DFT results

PBEsol on rescaled r²SCAN geometries predicts that interstitial F in TiN in Fm-3m (most stable site, F next to 4 Ti and 4 N, F taken from F2 gas) (remark: not checked against measurements) has an energy of solution ΔE_sol (ZPE not included) of 2.75 eV and a heat of solution with the ZPE correction calculated in r2SCAN of 2.82 eV.
r²SCAN+rVV10 predicts that one Ru atom on free-standing monolayer 1H-MoS2 with a 21.8° tilt boundary of pentagons and heptagons, with S-S bonds (remark: not checked against measurements; a trap on the path costs more to leave; assumes that the spin changes freely; leaving the opening costs more) has an Eb for penetration through the sheet, from the landing site of 0.30 eV.
RPBE//rev-vdW-DF2 predicts that the reaction Ti(CH3)* + H* → Ti* + CH4* on Si-terminated C49-TiSi2(021) (axes a < c < b) (remark: the saddle is only one stage's, and another may be higher; DFT didn't follow the whole path) has a reaction barrier referenced to the separately adsorbed reactants of 0.77 eV.
HSE06 on r²SCAN+rVV10 geometries gives (Mg, Ta) co-doped layered hexagonal AlN with 8.33% Mg and 4.17% Ta on the cation sites, layers held flat (fully relaxed Al₄₂Mg₄Ta₂N₄₈ supercell, one special quasi-random structure) (remark: not checked against measurements) a valence band offset relative to the wurtzite phase (anion-aligned) of 0.97 eV and a LUMO level relative to the wurtzite phase's LUMO, aligned at the anions of -0.35 eV.
PBEsol ΔSCF on r²SCAN+rVV10 geometries predicts that a surface Ru atom (bonded to 3 H and 9 Ru, and to N of the adsorbate; 0.1 Å above the adsorbate-free surface's top heavy atom) beside intact adsorbed N2H4 on H-covered Ru(0001) (θ = 1 ML, fcc sites) (θ = 0.99 nm⁻²) has a Ru 3d5/2 binding energy (referenced to the Fermi level, calibrated to one measured line) of 279.98 eV and a XPS chemical shift of Ru 3d5/2 from the substrate component of -0.02 eV.
r2SCAN gives monoclinic (P21/c) HfO2 with Er on 6.25% of the cation sites and compensating vacancies on 1.56% of the O sites (clamped to the polar phase's (001) plane at -2% biaxial strain, in its own lowest orientation, one quasi-random Hf30Er2O63 cell) (remark: not checked against measurements) a mean static k value at fixed strain of 16.5, a clamped static out-of-plane κ for the long axis along the film normal and the 2-fold axis in the film plane of 14.6, a mean electronic dielectric constant of 4.52, a lowest eigenvalue of the clamped static dielectric tensor of 14.2, a second-largest principal static permittivity at constant strain of 17.4 and a highest principal static relative permittivity at constant strain of 18.0.
LAK on r²SCAN geometries gives a Zn atom (bonded to 5 O at 1.91 to 2.21 Å) in amorphous InGaZnO4 of low density (5.24 g/cm³) (defect-free, quenched sample 1) (remark: such values missed their lab check; a learned potential made the glass) a nuclear quadrupole coupling constant C_Q of ⁶⁷Zn of -28.2 MHz.
r²SCAN+rVV10 gives wurtzite GaN with 33.3% Gd on the cation sublattice (fully relaxed Ga₃₂Gd₁₆N₄₈ supercell, one special quasi-random structure) (remark: not checked against measurements) a longitudinal sound velocity v33^D of 5.90 km/s.